crystal; system; method; remark; XPS chemical shift of C 1s vs. C bonded to 2 O in CO2(g) [eV]
amorphous SiO2 bearing 4.1 OH groups per square nanometer; "C atom (in CO2; bonded to 2 O, and to O of the surface) of reacted CO2 (inserted into a surface Si-O bond), θ = 0.69 nm⁻²"; PBEsol ΔSCF on r2SCAN+rVV10 geometries; "not checked against measurements; one small patch, and a learned potential made the glass; the surface is metastable, as it has a lower form; other products may be lower; less sure, as electrons probably drifted into a level that the hole pulls down"; -0.95